Simulation summary

Mn$_2$Ga$_3$ in P$\bar{3}$m1, without spin polarization | r2SCAN meta-GGA | density of states within about 0.4 eV of the Fermi level 1.222 states/eV per atom